First-principles data

Formula	System	Method	Force pulling the Ti back (at 9.78 fs) [eV/Å]	Force pulling the Ti back (at 21.21 fs) [eV/Å]	Force pulling the Ti back (at 34.05 fs) [eV/Å]	Force pulling the Ti back (at 45.49 fs) [eV/Å]	Force pulling the Ti back (at 60.27 fs) [eV/Å]	Force pulling the Ti back (at 73.88 fs) [eV/Å]
bare TiN(111), ending in Ti	recoil ejection of Ti from the surface, outermost Ti atom with 3 Ti-N bonds to the surface, 7.34 eV recoil along the outward surface normal, 0.93 nm² cell, 0 K, single trajectory	r2SCAN molecular dynamics	3.33	1.93	0.90	1.25	1.48	1.37